DFT results

Compound & Space group & Functional & Formation energy [eV/atom] & experiment \\
\hline
Al$_{2}$BO$_{3}$F$_{3}$ & R32, no. 155 & r2SCAN & -3.34 & - \\
CsIrO4 & C2/c & r2SCAN & -1.00 & - \\
ReK$_{2}$I$_{6}$ & P2$_{1}$/c, no. 14 & r2SCAN+rVV10 & -0.80 & - \\
Al$_{2}$Au$_{4}$Sc$_{3}$ & Amm2, no. 38 & r2SCAN & -0.82 & - \\
Cu$_{2}$BaF$_{8}$ & I422, no. 97 & r2SCAN & -2.30 & - \\
FeBO$_{3}$ & P$\bar{3}$1c, no. 163 & r2SCAN & -2.09 & - \\
Ni$_{5}$Ca & P6/mmm, no. 191 & r2SCAN & -0.08 & - \\
Pt$_{5}$YSb & R$\bar{3}$m, no. 166 & r2SCAN & -0.70 & - \\
AgTlTe & F$\bar{4}$3m, no. 216 & PBEsol & -0.10 & AgTlTe (Pnma): formation enthalpy -62.8 kJ/mol (298 K, EMF) \\
NOCl & Pnma, no. 62 & HSE06+D3 & 0.03 & - \\
NiGdC$_{2}$ & Cc, no. 9 & r2SCAN & -0.37 & - \\
wolframite-type ScTaO4 & P2/c & PBE & -3.19 & - \\